First-principles data

formula  symmetry  method  electron affinity (EA) of a single layer [eV]  layer thickness z_max − z_min from atomic coordinates [Å]  monolayer strain on release from the crystal [%]  repeat distance per layer in the bulk [Å]  nearest atom-pair distance across the interlayer gap [Å]
BaAg2(CO3)2  P-3  r2SCAN+rVV10  2.85  3.55  -0.8  6.16  2.79